Simulation summary

We ran AM05 on MgZnSiS4 in Imma (remark: doubtful: it includes the strain energy of another functional's geometry) and found that its E_mix (ref. Mg2SiS4 and Zn2SiS4, both Fd-3m) is 4.596 meV/atom.
We ran AM05 on ordered Mg0.5Zn1.5SiS4 in #166 (remark: doubtful: it includes the strain energy of another functional's geometry) and found that its E_mix (ref. Mg2SiS4 and Zn2SiS4, both Fd-3m) is 3.245 meV/atom.